Computed values

Within r²SCAN with half a core hole, an O atom (of a hydroxyl; neighbours Zn at 1.97 Å (which has 4 O), Zn at 2.05 Å (4 O), In at 2.23 Å (6 O); H at 0.988 Å; 0.99 Å from the defect) at interstitial H (charge +1; as a hydroxyl; nearest metals In at 2.3 Å, Zn at 2.4 Å, Zn at 2.4 Å, Ga at 2.7 Å and In at 2.8 Å) in amorphous InGaZnO4 (cooled at 3 K/ps) (1 eV broadening, energy scale calibrated to ZnO's measured peak) (remark: such values missed their lab check; a learned potential made the glass; includes a lasting rearrangement of the glass) is found to have an onset of the O K-edge absorption (where the cross-section reaches 0.25 Mb) of 533.73 eV, a centroid of the O K-edge absorption (over 528 to 548 eV) of 540.24 eV, a peak energy of the O K-edge absorption (1st of 3 peaks) of 535.0 eV, a peak energy of the O K-edge absorption (2nd of 3 peaks) of 537.6 eV and a peak energy of the O K-edge absorption (3rd of 3 peaks) of 540.8 eV.